At the LDA level, thallium hexafluoroarsenate (TlAsF<sub>6</sub>) (No. 148) shows an average high-frequency dielectric constant of 2.469, an orientationally averaged refractive index in the long-wavelength limit of 1.571 and a birefringence Δn (n<sub>e</sub> − n<sub>o</sub>) of 0.023.
According to PBEsol, Al<sub>2</sub>SSe<sub>2</sub> (No. 8) (remark: doubtful) has an average high-frequency dielectric constant of 5.930 and an orientationally averaged refractive index in the long-wavelength limit of 2.435.